Simulation summary

[PBEsol] WCo in R-3m, (10-10) surface, 6.2 Å film (remark: doubtful: the cells may be in different spin or electronic states, so their differences needn't come from the stated change): degree of spin polarisation around EF = -11.08 %
[PBEsol+D3(BJ)] MgBa2AsSb, (100)-oriented film, ~10 Å thick, indexed on the ordered crystal's axes: electron affinity = 2.23 eV
[rVV10] In4Ga4S3Se5 in P3m1, neutral In vacancy (site 4 of 4), 48-atom cell, from the pure elements: defect formation energy = 2.45 eV
[PBEsol] SrY2Al9 in R-3m, neutral Al vacancy (site 1 of 3), 48-atom cell, from the pure elements: defect formation energy = 1.42 eV
[rev-vdW-DF2] SnOsNbLi (110) surface in F-43m, 11.1 Å thin film (remark: doubtful: it includes the strain energy of another functional's geometry): surface energy σ = 2.03 J m-2
[r2SCAN] Sr2SnO4 in P42/ncm, S substituting for O (site 1 of 3), 1 in 16: lattice constant a = 5.989 Å, lattice constant c = 12.29 Å, ⟨dNN⟩ (dopant site, 2-fold coordination) = 2.399 Å, ΔV/V (per-atom volumes) = 5.735 %
[LDA] PdNiLa4N4 in Cmmm: calculated Eg = 0.00 eV
[r²SCAN+SOC] IrMo in P4/mmm: electronic density of states near the Fermi level (within about 0.2 eV) = 0.489 states/eV per atom, average Fermi velocity = 7.405 10⁵ m/s
[r2SCAN] PtBaS6 in P-1: calculated Eg = 1.64 eV
[r2SCAN] D022 Al3Ta, arsenic substitutional on aluminum (AsAl) (site 2 of 2), 1 out of 27: electronic density of states near the Fermi level (within about 0.4 eV) = 0.238 states/eV per atom
[SCAN+rVV10] Zn2Rh3MgO8 in R-3m, neutral antisite magnesium on the rhodium sublattice (MgRh), 28-atom simulation cell: electronic density of states near the Fermi level (within about 0.4 eV) = 0.547 states/eV per atom
[r²SCAN-L] TaMoCN in P-3m1, P substituting for C, 1 in 8 (remark: doubtful: it includes the strain energy of another functional's geometry): ΔE_sub = 0.30 eV
[HSE06] MnTa4 (101) surface in I4/m, 8.6 Å thin film: calculated Eg = 0.00 eV
[HISS] AlAgO2 in P63/mmc: calculated smallest valence-to-conduction band gap at the same k-point = 4.906 eV
[r2SCAN] Al4Cu2NiIr in Cmm2, platinum substitutional on iridium (PtIr), 1 out of 4: lattice constant a = 5.189 Å, b-axis lattice constant = 7.756 Å, lattice constant c = 5.168 Å, ⟨dNN⟩ (dopant site, 12-fold coordination) = 2.674 Å, ΔV/V (per-atom volumes) = 0.448 %
[OFR2] RhIrTa6 in Pm-3 (remark: doubtful: it includes the strain energy of another functional's geometry): mixing enthalpy with respect to Pm-3n Ta3Ir and Pm-3n Ta3Rh = 0.588 meV atom⁻¹
[LDA] Cr3C2 (0001) surface in R-3c, 9.1 Å thin film: surface energy σ = 3.53 J m-2
[HSE06] GaPt6Hf in P4/mmm, neutral vacancy on the platinum sublattice (VPt) (next to 4 Ga and 8 Pt), 32-atom simulation cell: electronic density of states near the Fermi level (within about 0.4 eV) = 0.346 states/eV per atom
[r2SCAN] MoCo3Si5 in P3m1: mean atomic volume = 13.1 A^3/atom
[optB88-vdW] B1 HfC, rhenium substitutional on hafnium (ReHf), 1 out of 16 (remark: doubtful: it includes the strain energy of another functional's geometry): ΔE_sub = 3.35 eV
[PBEsol] orthorhombic BeSiN2 in Pna21, titanium substitutional on silicon (TiSi), 1 out of 8: ΔE_sub = 0.71 eV
[r2SCAN] AgCo3Nb2 (010) surface in Ama2, 12.4 Å thin film: electronic density of states near the Fermi level (within about 0.2 eV) = 1.173 states/eV per atom
[LDA] Ta2NbRu2Cu in P4mm: calculated Eg = 0.00 eV
[optB86b-vdW] U4B3C5 in Pmm2 (remark: doubtful: it includes the strain energy of another functional's geometry): E_form = -0.45 eV/atom
[PBEsol] AgCs5Br4 (110) surface in I4/mmm, 14.5 Å thin film: surface energy σ = 0.09 J m-2
[WC] Sc7P3 in P63mc, W substituting for Sc (site 1 of 3), 1 in 28 (remark: doubtful: it includes the strain energy of another functional's geometry): ΔE_sub = 0.82 eV
[N12] Zn2CuRu (110) surface in Fm-3m, 4.2 Å thin film: electronic density of states near the Fermi level (within about 0.2 eV) = 0.637 states/eV per atom
[r2SCAN] Cu2TaTiGe4 in P4mm, neutral antisite tantalum on the copper sublattice (TaCu), 32-atom simulation cell: electronic density of states near the Fermi level (within about 0.4 eV) = 0.298 states/eV per atom
[PBEsol+DMFT] Co2MnTa in Fm-3m, neutral vacancy on the tantalum sublattice (VTa), 32-atom simulation cell: max. long-lived d moment (PM state) = 3.609 μB, maximum instantaneous local moment of a d shell = 3.757 μB
[LDA] Hf3Ni2Si4 in C2/m, Ge substituting for Si (3-fold site), 1 in 12 (remark: doubtful: it includes the strain energy of another functional's geometry): ΔE_sub = 0.68 eV
[HSE06] Ag2BeI4 in I-42m: lattice constant a = 6.601 Å, lattice constant c = 11.67 Å
[r2SCAN] Ge2STe in P21/m, (100) surface, 11.5 Å film: E_vac − E_VBM = 4.73 eV